DFT results

| crystal | symmetry | functional | remark | maximum zone-center phonon frequency (no LO-TO splitting) [cm⁻¹] |
|---|---|---|---|---|
| ordered Ba0.5Sr0.5Hf0.5Zr0.5O3 | Pmmm, no. 47 | DFT (PBE) | without LO-TO splitting | 777 |